Q: What does a collision-limit estimate on CCSD(T)//PBE0-D3(BJ) give for the gas-phase reaction MoCl5(NH2) → MoCl5 + NH2 (remark: not checked against measurements)?
A: The log10 of an upper bound on the high-pressure rate constant in s⁻¹ (200 °C) is 1.2, the log10 of an upper bound on the high-pressure rate constant in s⁻¹ (300 °C) is 4.1 and the log10 of an upper bound on the high-pressure rate constant in s⁻¹ (400 °C) is 6.2.

Q: What does a collision-limit estimate on ωB97M(2)//PBE0-D3(BJ) give for the gas-phase reaction Si(NMe2)3(Me-amd) → Si(NMe2)3 + Me-amd (Me-amd: N,N'-dimethylacetamidinato) (remark: not checked against measurements)?
A: The log10 of an upper bound on the high-pressure rate constant in s⁻¹ (200 °C) is -24.7, the log10 of an upper bound on the high-pressure rate constant in s⁻¹ (300 °C) is -16.6 and the log10 of an upper bound on the high-pressure rate constant in s⁻¹ (400 °C) is -10.9.

Task: estimate the a collision-limit estimate on CCSD(T)//PBE0-D3(BJ) result for the gas-phase reaction GeCl3(NEtMe) → GeCl3 + NEtMe (remark: not checked against measurements).
Answer: log10 of an upper bound on the high-pressure rate constant in s⁻¹ (200 °C) -14.8, log10 of an upper bound on the high-pressure rate constant in s⁻¹ (300 °C) -8.8 and log10 of an upper bound on the high-pressure rate constant in s⁻¹ (400 °C) -4.5

Q: What does a collision-limit estimate on ωB97M-V//PBE0-D3(BJ) give for the gas-phase reaction FeCpEt(CO)2 → FeEt(CO)2 + Cp (remark: not checked against measurements; unsure, as CCSD(T) disagrees)?
A: The log10 of an upper bound on the high-pressure rate constant in s⁻¹ (200 °C) is -14.3, the log10 of an upper bound on the high-pressure rate constant in s⁻¹ (300 °C) is -8.2 and the log10 of an upper bound on the high-pressure rate constant in s⁻¹ (400 °C) is -4.0.

Task: estimate the a collision-limit estimate on CCSD(T)//PBE0-D3(BJ) result for the gas-phase reaction Cu(nacnac)(OH2) → Cu(nacnac) + H2O (nacnac: N,N'-dimethyl-2,4-pentanediiminato) (remark: not checked against measurements; at the collision or kT/h limit).
Answer: log10 of an upper bound on the high-pressure rate constant in s⁻¹ (200 °C) 13.0

Task: estimate the a collision-limit estimate on ωB97M(2)//PBE0-D3(BJ) result for the gas-phase reaction InCl3(OMe2) → InCl3 + Me2O (remark: not checked against measurements).
Answer: log10 of an upper bound on the high-pressure rate constant in s⁻¹ (200 °C) 6.3, log10 of an upper bound on the high-pressure rate constant in s⁻¹ (300 °C) 8.3 and log10 of an upper bound on the high-pressure rate constant in s⁻¹ (400 °C) 9.7

Q: What does a collision-limit estimate on ωB97M(2)//PBE0-D3(BJ) give for the gas-phase reaction Ir(acnac)3 → Ir(acnac)2 + acnac (acnac: 4-methylamino-3-penten-2-onato) (remark: not checked against measurements)?
A: The log10 of an upper bound on the high-pressure rate constant in s⁻¹ (200 °C) is -15.4, the log10 of an upper bound on the high-pressure rate constant in s⁻¹ (300 °C) is -8.9 and the log10 of an upper bound on the high-pressure rate constant in s⁻¹ (400 °C) is -4.4.

Q: What does a collision-limit estimate on CCSD(T)//PBE0-D3(BJ) give for the gas-phase reaction Sr(NMe2)2 → Sr(NMe2) + NMe2 (remark: not checked against measurements)?
A: The log10 of an upper bound on the high-pressure rate constant in s⁻¹ (200 °C) is -8.7, the log10 of an upper bound on the high-pressure rate constant in s⁻¹ (300 °C) is -3.9 and the log10 of an upper bound on the high-pressure rate constant in s⁻¹ (400 °C) is -0.5.

Q: What does a collision-limit estimate on PBE0-D3(BJ) give for the gas-phase reaction Pd(iPr-fmd)2 → Pd(iPr-fmd) + iPr-fmd (iPr-fmd: N,N'-diisopropylformamidinato) (remark: not checked against measurements)?
A: The log10 of an upper bound on the high-pressure rate constant in s⁻¹ (200 °C) is -13.0, the log10 of an upper bound on the high-pressure rate constant in s⁻¹ (300 °C) is -6.9 and the log10 of an upper bound on the high-pressure rate constant in s⁻¹ (400 °C) is -2.6.

Task: estimate the a collision-limit estimate on PBE0-D3(BJ) result for the gas-phase reaction GaMe2(NH2) → GaMe(NH2) + Me (remark: not checked against measurements).
Answer: log10 of an upper bound on the high-pressure rate constant in s⁻¹ (200 °C) -16.0, log10 of an upper bound on the high-pressure rate constant in s⁻¹ (300 °C) -10.0 and log10 of an upper bound on the high-pressure rate constant in s⁻¹ (400 °C) -5.8

Task: estimate the a collision-limit estimate on r2SCAN-D4//PBE0-D3(BJ) result for the gas-phase reaction Rh(C5Me5)(chd) → Rh(C5Me5) + chd (chd: 1,3-cyclohexadiene) (remark: not checked against measurements).
Answer: log10 of an upper bound on the high-pressure rate constant in s⁻¹ (200 °C) -19.3, log10 of an upper bound on the high-pressure rate constant in s⁻¹ (300 °C) -12.3 and log10 of an upper bound on the high-pressure rate constant in s⁻¹ (400 °C) -7.4

Task: estimate the a collision-limit estimate on CCSD(T)//PBE0-D3(BJ) result for the gas-phase reaction MoCl2(OH)3 → MoCl(OH)3 + Cl (remark: not checked against measurements).
Answer: log10 of an upper bound on the high-pressure rate constant in s⁻¹ (200 °C) -11.5, log10 of an upper bound on the high-pressure rate constant in s⁻¹ (300 °C) -6.6 and log10 of an upper bound on the high-pressure rate constant in s⁻¹ (400 °C) -3.2

Task: estimate the a collision-limit estimate on CCSD(T)//PBE0-D3(BJ) result for the gas-phase reaction SiMeCl3 → SiMeCl2 + Cl (remark: not checked against measurements).
Answer: log10 of an upper bound on the high-pressure rate constant in s⁻¹ (200 °C) -33.5, log10 of an upper bound on the high-pressure rate constant in s⁻¹ (300 °C) -24.6 and log10 of an upper bound on the high-pressure rate constant in s⁻¹ (400 °C) -18.3

Q: What does a collision-limit estimate on CCSD(T)//PBE0-D3(BJ) give for the gas-phase reaction Ti(NMe2)3 → Ti(NMe2)2 + NMe2 (remark: not checked against measurements)?
A: The log10 of an upper bound on the high-pressure rate constant in s⁻¹ (200 °C) is -20.8, the log10 of an upper bound on the high-pressure rate constant in s⁻¹ (300 °C) is -13.8 and the log10 of an upper bound on the high-pressure rate constant in s⁻¹ (400 °C) is -8.8.

Q: What does a collision-limit estimate on ωB97M-V//PBE0-D3(BJ) give for the gas-phase reaction TiPhCl3 → TiCl3 + Ph (remark: not checked against measurements; unsure, as CCSD(T) disagrees)?
A: The log10 of an upper bound on the high-pressure rate constant in s⁻¹ (200 °C) is -7.9, the log10 of an upper bound on the high-pressure rate constant in s⁻¹ (300 °C) is -3.2 and the log10 of an upper bound on the high-pressure rate constant in s⁻¹ (400 °C) is 0.0.

Task: estimate the a collision-limit estimate on ωB97M(2)//PBE0-D3(BJ) result for the gas-phase reaction Mg(dmp)2 → Mg(dmp) + dmp (dmp: 3-dimethylaminopropyl) (remark: not checked against measurements).
Answer: log10 of an upper bound on the high-pressure rate constant in s⁻¹ (200 °C) -14.2, log10 of an upper bound on the high-pressure rate constant in s⁻¹ (300 °C) -8.0 and log10 of an upper bound on the high-pressure rate constant in s⁻¹ (400 °C) -3.6

Q: What does a collision-limit estimate on r2SCAN-D4//PBE0-D3(BJ) give for the gas-phase reaction Ba(Me-amd)2 → Ba(Me-amd) + Me-amd (Me-amd: N,N'-dimethylacetamidinato) (remark: not checked against measurements)?
A: The log10 of an upper bound on the high-pressure rate constant in s⁻¹ (200 °C) is -19.4, the log10 of an upper bound on the high-pressure rate constant in s⁻¹ (300 °C) is -12.6 and the log10 of an upper bound on the high-pressure rate constant in s⁻¹ (400 °C) is -7.8.

Task: estimate the a collision-limit estimate on PBE0-D3(BJ) result for the gas-phase reaction WF(OH)5 → W(OH)5 + F (remark: not checked against measurements).
Answer: log10 of an upper bound on the high-pressure rate constant in s⁻¹ (200 °C) -29.4, log10 of an upper bound on the high-pressure rate constant in s⁻¹ (300 °C) -21.2 and log10 of an upper bound on the high-pressure rate constant in s⁻¹ (400 °C) -15.5

Q: What does a collision-limit estimate on ωB97M(2)//PBE0-D3(BJ) give for the gas-phase reaction Y(NEt2)3 → Y(NEt2)2 + NEt2 (remark: not checked against measurements)?
A: The log10 of an upper bound on the high-pressure rate constant in s⁻¹ (200 °C) is -18.4, the log10 of an upper bound on the high-pressure rate constant in s⁻¹ (300 °C) is -11.5 and the log10 of an upper bound on the high-pressure rate constant in s⁻¹ (400 °C) is -6.7.

Q: What does a collision-limit estimate on ωB97M-V//PBE0-D3(BJ) give for the gas-phase reaction SnMe3(OEt) → SnMe3 + OEt (remark: not checked against measurements)?
A: The log10 of an upper bound on the high-pressure rate constant in s⁻¹ (200 °C) is -18.0, the log10 of an upper bound on the high-pressure rate constant in s⁻¹ (300 °C) is -11.4 and the log10 of an upper bound on the high-pressure rate constant in s⁻¹ (400 °C) is -6.8.

Q: What does a collision-limit estimate on PBE0-D3(BJ) give for the gas-phase reaction AlH2(OiPr) → AlH(OiPr) + H (remark: not checked against measurements)?
A: The log10 of an upper bound on the high-pressure rate constant in s⁻¹ (200 °C) is -20.0, the log10 of an upper bound on the high-pressure rate constant in s⁻¹ (300 °C) is -13.6 and the log10 of an upper bound on the high-pressure rate constant in s⁻¹ (400 °C) is -9.0.

Task: estimate the a collision-limit estimate on ωB97M-V//PBE0-D3(BJ) result for the gas-phase reaction Mo(NH2)4 → Mo(NH2)3 + NH2 (remark: not checked against measurements).
Answer: log10 of an upper bound on the high-pressure rate constant in s⁻¹ (200 °C) -13.1, log10 of an upper bound on the high-pressure rate constant in s⁻¹ (300 °C) -7.3 and log10 of an upper bound on the high-pressure rate constant in s⁻¹ (400 °C) -3.3

Task: estimate the a collision-limit estimate on CCSD(T)//PBE0-D3(BJ) result for the gas-phase reaction SnMe3(acac) → SnMe3 + acac (acac: acetylacetonato) (remark: not checked against measurements).
Answer: log10 of an upper bound on the high-pressure rate constant in s⁻¹ (200 °C) -15.3, log10 of an upper bound on the high-pressure rate constant in s⁻¹ (300 °C) -9.2 and log10 of an upper bound on the high-pressure rate constant in s⁻¹ (400 °C) -4.9

Q: What does a collision-limit estimate on r2SCAN-D4//PBE0-D3(BJ) give for the gas-phase reaction SiH3Et → SiH3 + Et (remark: not checked against measurements)?
A: The log10 of an upper bound on the high-pressure rate constant in s⁻¹ (200 °C) is -16.2, the log10 of an upper bound on the high-pressure rate constant in s⁻¹ (300 °C) is -10.1 and the log10 of an upper bound on the high-pressure rate constant in s⁻¹ (400 °C) is -5.8.